Calculated properties

LC-ωPBE-D3(BJ)/SMD//B3LYP-D4 gives the splitting of SiF3-OSiH3 (model cluster for SiO2) at its Si–O bond by the HF2⁻ anion together with the NH4⁺ cation in aqueous medium (3 further explicit waters, etchant at 1 mol/L, its parts already together, associative path) (remark: this method missed its lab check; the change with temperature is unreliable) a log10 of the per-bond transition state theory rate in s⁻¹ at 80 °C with 1 M preformed etchant complex of 7.2. r2SCAN with HSE06 band edges gives Cu(Hf) in ordered Hf0.5Zr0.5O2 (P21, no. 4) (an ordered alloy) (remark: a further charge may be stable; the carriers may be the host's own; a charge may not be stable; this method missed its lab check) a maximum stable charge state, q_max of 3 e. PBE0-D3(BJ)//ωB97X-D3(BJ) gives gas-phase dissociative attachment (e + HfF3(NH2) → NH2⁻ + HfF3) (remark: not checked against measurements) a thermodynamic threshold energy at 0 K of 3.97 eV. r2SCAN-D4//PBE0-D3(BJ) gives the gas-phase reaction SnH3(OSiMe3) → SnH2 + SiMe3(OH) (remark: not checked against measurements) a ΔH‡ (298 K), one step of 187.2 kJ mol⁻¹. ωB97M-V//r2SCAN+rVV10 gives the etch step (*O)3Si(OH) + FNO(g) → (*O)3SiF + OH(NO)(g) (FNO replacing OH) on amorphous SiO2 with 4.1 OH per nm² (at a site where one Si atom starts bonded to O at 1.59, O at 1.61, O at 1.64, O at 1.65 Å, 1.45 nm² cell) (remark: not checked against measurements; one patch of a glass that a learned potential made; one site of one small amorphous model; the surface is metastable, as it has a lower form) an adsorption energy of the unreacted molecule (negative = exothermic) of -0.44 eV, a reaction energy from the separated reactants to the separated products of -0.56 eV, an energy of the adsorbed products relative to the separated reactants, before desorption of -0.75 eV and a desorption energy (E_des) of the gas-phase product of 0.19 eV. rev-vdW-DF2 predicts that splitting of BH2OC(CH3)(CHC(CH3)(O))* on Mo(110) into co-product adsorbates acetylacetonate (acac*) and BH2* (acac: acetylacetonate) (remark: this method missed its lab check) has a forward barrier Ea,fwd, referenced to the adsorbed reactant of 0.53 eV and an apparent activation barrier, referenced to the gas-phase reactant of -2.88 eV. r2SCAN meta-GGA predicts that an O atom (bonded to 1 Ga and 2 Zn; to 1 Ga and 3 Zn without the defect; 3.39 Å from the defect) at an O vacancy holding one H (charge -1; as H on metal; the missing O was bonded to 1 Ga and 3 Zn; nearest metals Zn at 1.5 Å, Zn at 1.6 Å, Zn at 1.8 Å, Zn at 2.0 Å and Zn at 3.3 Å) in amorphous Ga-Zn oxide (Ga:Zn = 1:2) (remark: not checked against measurements; a learned potential made the glass; metals trap two of the electrons, and in HSE06 such forms are almost never as stable as charge +1; without the cell's charged background, about 0.2 eV higher per unit of positive charge; with the core hole its sign may differ) has an O 1s XPS binding energy shift (initial-state approximation) referenced to the mean of all O sites in the defect-free film of -0.33 eV and an initial-state oxygen 1s core-electron binding energy minus that of the same atom without the defect of -0.56 eV. LAK on r2SCAN geometries gives an H atom (neighbours Zn at 1.70 Å (which has 3 O), Zn at 1.73 Å (3 O); nearest O at 2.63 and 2.65 Å) with the most spin in its sphere at interstitial H (charge 0; as H on metal; nearest metals Zn at 1.7 Å, Zn at 1.7 Å, Ga at 3.1 Å, Ga at 3.2 Å and Zn at 3.4 Å) in amorphous InGaZnO4 (remark: a learned potential made the glass; the structure isn't a minimum in HSE06; this form is never the stable one in HSE06) a s-like net spin within the atom's PAW radius of 0.099 electrons. RPBE//rev-vdW-DF2 predicts that Co(CH2CHCH2)(CO)3 adsorbed on Co/Si-terminated CoSi(100) precovered with 14.1 Si per nm² (1.56 nm² cell) (remark: the same calculation in rev-vdW-DF2 missed its lab check on clean surfaces; an adsorbed state may be short-lived; it binds differently on the clean surface) has a change in adsorption energy relative to the clean surface (positive = weaker binding) of 0.46 eV. DD-RSH-CAM predicts that Al on Sr's site in cubic SrTiO3 (Pm-3m) has an Al–O nearest-neighbour bond length for charge +1 of 1.81 Å, a displacement of Al from the lattice site in charge state +1 of 1.17 Å, an Al–O nearest-neighbour bond length for charge 0 of 1.82 Å and a displacement of Al from the lattice site in charge state 0 of 1.19 Å. r2SCAN+rVV10 gives a shorted capacitor of polar (Pca21) Hf0.5Zr0.5O2 (001) between Ti-ended TiN(111) electrodes (8 cation planes thick, ordered alloy, rock-salt TiN strained to fit the film, abrupt single-domain model, polarization counted from cubic fluorite, with 1/6 O added for each outermost cation at its top interface, polarized away from the top interface) (remark: not checked against measurements; the film became distorted at an interface) an out-of-plane polarisation at the film centre normalised to the bulk value of 92 %. RPBE//r2SCAN+rVV10 predicts that the etch step (*Si)2(*SiCl)Si• + BCl3(g) → (*Si)2(*SiCl)SiCl + BCl2(g) (the dangling bond taking Cl from BCl3) on Si(100)-(2×1):Cl with one Cl on each dimer atom (1.18 nm² cell) (remark: not checked against measurements) has an adsorption energy of the unreacted molecule (negative = exothermic) of 0.14 eV, a reaction energy from the separated reactants to the separated products of 1.09 eV, an energy of the adsorbed products relative to the separated reactants, before desorption of 1.20 eV and a desorption energy (E_des) of the gas-phase product of -0.12 eV. r2SCAN meta-GGA predicts that an atom of sulfur in place of silicon at the coincidence boundary between Si-terminated (111) CoSi2 and N-terminated (0001) TaN of the WC structure type (one solute atom per 0.86 nm², matched at 7:12 surface cells, rotated by 10.9°, TaN strained by -2.2% and -2.2%) (remark: not checked against measurements; an idealized interface, with no sites tried inside the TaN; a lower structure may exist; the clean interface may be only metastable) has a lowest segregation energy, referenced to a substitutional site in bulk CoSi2 (negative values favour segregation) of -0.64 eV. r2SCAN + SOC + Boltzmann transport with a constant mean free path predicts that LaRh3 (R-3m) (r2SCAN structure) (remark: not checked against measurements) has an orbital MR (B ⊥ I, Bλ = 100 T nm, three-axis average) of 2.5 %, an orbital MR (B ⊥ I, Bλ = 1000 T nm, three-axis average) of 62 %, a longitudinal orbital MR (three-axis average, field × mean free path = 100 T nm) of 1.0 % and a longitudinal orbital MR (three-axis average, field × mean free path = 1000 T nm) of 20 %. transition-state theory on optB88-vdW//r2SCAN+rVV10 gives the reaction O-[C4H12NSi]* + Hf(NEtMe)4 → O-Hf(NEtMe)3* + [C4H12NSi]NEtMe (Hf(NEtMe)4 = tetrakis(ethylmethylamido)hafnium) at a full inhibitor layer of bis(dimethylamino)dimethylsilane (bound by SiMe2(NMe2)2 + H* → SiC4H12N* + C2H7N; 1.7 per nm²), less one molecule per cell, on amorphous HfO2 with 6.7 OH/nm² (1.19 nm² cell, gas at 10 Pa) (remark: not checked against measurements; crowded by its periodic images; from a constrained structure, not a true saddle; one patch of a glass that a learned potential made; with estimated vibrations) a common logarithm of the forward reaction rate coefficient (per second, from the adsorbed state) at 250 °C of -4.6. r2SCAN-D4/SMD//B3LYP-D4 with no outer waters predicts that the aqueous ligand substitution [WOF4(H2O)] + HF → [WF5(OH)] + H2O (remark: not checked against measurements, and ωB97M-V/SMD's mean absolute error on binding constants is 8.1 log units) has a decimal logarithm of the equilibrium constant K at 25 °C of -6.7. B2GP-PLYP-D3(BJ)//ωB97X-D3(BJ) predicts that the gas-phase dissociative electron attachment e⁻ + AlMe2(OMe) → AlMe(OMe) + CH3⁻ (remark: not checked against measurements) has a thermodynamic threshold energy at 0 K of 3.48 eV. r2SCAN+rVV10 predicts that the reaction Si2H6(g) → Si2H5* + H* (dissociative adsorption) at the two atoms of one dimer (bare Ge and bare Ge) on clean Ge(001)-2×1 at an in-plane strain of +1.5% (2.64 nm² cell) (remark: this method missed its lab check on barriers) has an Ea (relative to the adsorbed state) of 0.46 eV, a relative energy of the transition state (zero = separated reactants) of -0.09 eV, a reverse activation energy of 1.71 eV and an overall energy barrier (largest rise from any state to a later one) of 0.46 eV. r2SCAN+rVV10 gives Hf(NO3)4 adsorbed on native oxide of tungsten, modeled as amorphous WO3 with 4.1 OH per nm² (1.46 nm² cell) (remark: not checked against measurements; one patch of a glass that a learned potential made) an adsorption energy for molecular (undissociated) adsorption, negative if favourable of -1.47 eV. ωB97M-V//ωB97X-D3(BJ) gives the gas-phase dissociative ionization e⁻ + Ir(iPr-amd)(CO)2 → Ir(CO)2 + iPr-amd⁺ (rearranged) + 2 e⁻ (iPr-amd: N,N'-diisopropylacetamidinato) (remark: not checked against measurements) a thermodynamic threshold energy at 0 K of 9.87 eV. DFT (PBEsol) gives the band of the skeletal bend at N bonded to two C, Hf and Ru (mixed with the rock of CH3 bonded to N; the higher in wavenumber of 2 such; 2 modes per cell) at the reacting site after the step Hf(NMe2)4 → Hf(NMe2)3* + NMe2* on bare Ru(0001) (1.0 nm² cell) (remark: not checked against measurements; the product may have lower forms) an IR intensity per cell with the field normal to the surface of 3.8 km/mol. LAK + Landauer transport predicts that the (11-24) twin interface in WC-type TaN (remark: the same calculation in r2SCAN missed its lab check on pure metals' clean boundaries; sensitive to the cell, as the crystal has few channels) has a RA of 1310 fΩ m², a mean reflection coefficient for electrons of 96.4 % and a conductance per area from the Landauer formula of 0.0007354 ×10¹⁵ S/m². r2SCAN+rVV10 predicts that rock salt AlN with Ca on 25% of the cation sites and Ti on 25% of the cation sites (stress-free, one quasi-random Al24Ca12Ti12N48 cell) (remark: not checked against measurements) has an a-axis lattice constant of 4.334 Å. HISS gives near-interface trivalent germanium (two Ge back bonds, one O back bond), Al2O3 on Ge(001) (0.9 Å into the Ge from interface 1, the upper (001) face of Ge against Al2O3, total charge 0, reaction: Ge• + H2 → Ge-H + H) (remark: one path at one site in one model; the released atom ends up bonded, not free; not checked against measurements) an IS energy referenced to the separated reactants, neutral dangling bond and gas-phase H2 of 0.09 eV, a saddle-point energy relative to the neutral dangling bond and H2 at infinite separation of 0.92 eV and a reaction energy at infinite separation of reactants and products of 1.32 eV.